Simulation summary

Calculations on off-center substitutional O at the Al site in trigonal Al₃Ni₂ (P3̄m1) (Al 1a site) with r2SCAN + defect scattering theory (remark: not checked against measurements) yield a Δρ0,avg/c in the dilute limit of 28.9 μΩ cm per at.%, a specific residual resistivity along the a axis (dilute limit) of 20.9 μΩ cm per at.% and a Δρ0,c per at.% in the dilute limit of 45.0 μΩ cm per at.%. Calculations on the Mg_{Al} defect in tetragonal Al₃Zr (I4/mmm) (Al site (4e) in the ZrAl3-type structure) with PBEsol + defect scattering theory (remark: not checked against measurements) yield a Δρ0,avg/c in the dilute limit of 3.02 μΩ cm per at.%. Calculations on off-center substitutional Cl at the Cu site in tetragonal Al₂Cu (I4/mcm) with r2SCAN + defect scattering theory (remark: not checked against measurements) yield a Δρ0,avg/c in the dilute limit of 13.6 μΩ cm per at.%, a specific residual resistivity along the a axis (dilute limit) of 14.6 μΩ cm per at.% and a Δρ0,c per at.% in the dilute limit of 11.5 μΩ cm per at.%. Calculations on the Ge_{Ni} defect in cubic NiSi₂ (Fm3̄m) with RPBE + defect scattering theory (remark: not checked against measurements; the real crystal may never be dilute in its defects) yield a dρ_0/dc (c → 0) of 12.3 μΩ cm per at.%.